{"formula": "otherwise H-covered 4H-SiC(000-1) with bilayer steps", "case": "reaction Al(CH3)3(g) → Al(CH3)2* + CH3* (dissociative adsorption) at two neighbouring atoms of a step's edge (bare Si and bare Si), 2.62 nm² cell", "xc": "r²SCAN+rVV10", "remark": "not checked against measurements; a structure isn't fully relaxed; its electronic state is in doubt", "binding energy before reaction (negative if bound) [eV]": -1.52, "reaction energy relative to the separated reactants [eV]": -2.92}
{"formula": "α-cristobalite SiO2(101) with 4.9 Q3 silanols (single Si-OH) per nm²", "case": "reaction O-H* + SiH2(NEt2)2 → O-SiH2(NEt2)* + HNEt2 (first ligand exchange), lateral cell area of 1.63 nm²", "xc": "ωB97M-V//r²SCAN+rVV10", "remark": "not checked against measurements", "binding energy before reaction (negative if bound) [eV]": -1.04, "reaction energy after desorption of the gaseous product, relative to the separated reactants [eV]": -1.02, "overall reaction energy at the best site found, separated reactants to separated products [eV]": -1.09, "reaction energy to the adsorbed product state, referenced to the separated reactants, before desorption [eV]": -1.47, "energy of desorption of the gaseous product [eV]": 0.45}
{"formula": "Si(100)-(2×1):H with one H on each dimer atom", "case": "etch step (*Si)2(*SiH)SiH + H2(g) → (*Si)(*SiH)SiH2 + *SiH (H2 breaking the Si-Si back bond), A = 1.18 nm² per surface cell", "xc": "ωB97M-V//r²SCAN+rVV10", "remark": "not checked against measurements", "initial-state adsorption energy E_ads (negative values indicate binding) [eV]": -0.08, "reaction energy from the separated reactants to the product [eV]": 0.45}
{"formula": "otherwise H-covered Si(001)-2×1", "case": "reaction SbH3(g) → SbH2* + H* (dissociative adsorption; SbH2 goes to the Ge atom and H to the Si atom) at the two atoms of one dimer (bare Si and bare Ge), 2.36 nm² cell", "xc": "RPBE//r²SCAN+rVV10", "remark": "not checked against measurements", "binding energy before reaction (negative if bound) [eV]": -0.31, "reaction energy relative to the separated reactants [eV]": -1.82}
{"formula": "Ge(111) surface with each topmost Ge atom bonded to one H atom", "case": "etch step (*Ge)GeHCl2 + HF(g) → *GeH + GeHCl2F(g) (HF breaking the last Ge-Ge back bond), 1.25 nm² slab model", "xc": "HSE06-D3(BJ)//r²SCAN+rVV10 with a ωB97M-V cluster correction", "remark": "not checked against measurements", "binding energy of the reactant to the surface (negative if bound) [eV]": -0.24, "relative energy of the separated products (separated reactants = 0) [eV]": 0.33, "E(adsorbed products) − E(separated reactants) [eV]": 0.00, "desorption energy E_des of the volatile product [eV]": 0.32}
{"formula": "clean (-111)-oriented slab of monoclinic HfO2", "case": "ligand transfer O* + BF3 → O-BF2* + F*, which hands F to a top Hf atom (originally bonded to 6 O), A = 1.31 nm² per surface cell", "xc": "r²SCAN+rVV10", "remark": "not checked against measurements", "initial-state adsorption energy E_ads (negative values indicate binding) [eV]": -2.56, "reaction energy from the separated reactants to the product [eV]": -2.16}
{"formula": "β-Si3N4(0001) surface with 6.0 NH2/nm² and 6.0 NH/nm²", "case": "reaction N-H* + SiMe3(NMe2) → N-SiMe2(NMe2)* + CH4 (first ligand exchange), lateral cell area of 1.50 nm²", "xc": "r²SCAN+rVV10", "remark": "not checked against measurements", "binding energy before reaction (negative if bound) [eV]": -0.54, "reaction energy after desorption of the gaseous product, relative to the separated reactants [eV]": -1.09, "overall reaction energy at the best site found, separated reactants to separated products [eV]": -1.18, "reaction energy to the adsorbed product state, referenced to the separated reactants, before desorption [eV]": -1.12, "energy of desorption of the gaseous product [eV]": 0.03}